Calculations on CsIO3 (11-20) (R3m) with r2SCAN+rVV10 yield an ionization energy of 6.5 eV.
With r2SCAN+U, we obtain for CsCoMn2O6 (C2/m) a density of 4.43 g/cm³ and an energy above competing phases of -68 meV/atom.
Calculations on the cobalt titanium tantalum oxide CoTiTa2O8 (Immm) with r2SCAN+U (remark: without LO-TO splitting) yield a highest zone-center phonon of 835 cm⁻¹.
Calculations on Be11SrAs2P6 (I-4m2) with DFT-HSE06 yield a theoretical least direct gap of 1.11 eV.